Sc5RhAg4(101) surface (space group P4/mmm), film 13.0 angstroms in thickness by vdW-DF3-opt1 → DOS within ~0.2 eV of E_F 0.944 states/eV per atom